[r2SCAN] Nb5Mn3 in P4/mmm, tetragonal: lightness in the CIE L*a*b* color space = 84, a* = 0.00, color parameter b* = 0.00, chroma C* = 0.00
[r2SCAN] WPt6Ag in P4/mmm, tetragonal: lightness in the CIE L*a*b* color space = 87, a* = 0.00, color parameter b* = 0.00, chroma C* = 0.00
[r2SCAN+rVV10] BaGaN in Pmma, orthorhombic: lightness in the CIE L*a*b* color space = 59, a* = -5, color parameter b* = 5, chroma C* = 8
[r2SCAN] Mg2RhGe in R3m, rhombohedral: lightness in the CIE L*a*b* color space = 79, a* = 3, color parameter b* = 9, chroma C* = 10
[r2SCAN] Zr3Bi in P4/mmm: lightness in the CIE L*a*b* color space = 78, a* = -1, color parameter b* = 2, chroma C* = 2
[r2SCAN] Ni2P in P-62m: lightness in the CIE L*a*b* color space = 76, a* = -1, color parameter b* = 3, chroma C* = 3
[r2SCAN] SrNi4Ge2 in I4/mcm, tetragonal: lightness in the CIE L*a*b* color space = 70, a* = 6, color parameter b* = 4, chroma C* = 8
[r2SCAN+rVV10] BaPt2BiSb in P2_1/m, monoclinic: lightness in the CIE L*a*b* color space = 72, a* = 1, color parameter b* = 6, chroma C* = 6
[r2SCAN] LaYPd4Sn2 in P-6m2, hexagonal: lightness in the CIE L*a*b* color space = 63, a* = 13, color parameter b* = -4, chroma C* = 14
[r2SCAN] Ca2AgAu3Ge4 in P-4m2, tetragonal: lightness in the CIE L*a*b* color space = 75, a* = 10, color parameter b* = 9, chroma C* = 14
[r2SCAN] CaZrZn17 in R3m, rhombohedral: lightness in the CIE L*a*b* color space = 81, a* = 1, color parameter b* = -4, chroma C* = 4
[r2SCAN] CaY2Al in P4/mmm: lightness in the CIE L*a*b* color space = 79, a* = 2, color parameter b* = 5, chroma C* = 6
[r2SCAN] La8RuAu2 in C2/m: lightness in the CIE L*a*b* color space = 83, a* = 0.00, color parameter b* = 4, chroma C* = 4
[r2SCAN] YMg4Pd5 in P4/mmm: lightness in the CIE L*a*b* color space = 84, a* = -1, color parameter b* = 10, chroma C* = 10
[r2SCAN] La5Ru3In2 in I2_13, cubic: lightness in the CIE L*a*b* color space = 79, a* = -1, color parameter b* = 1, chroma C* = 1
[r2SCAN] La2Ir4InSb3 in P-4m2, tetragonal: lightness in the CIE L*a*b* color space = 73, a* = -3, color parameter b* = 1, chroma C* = 3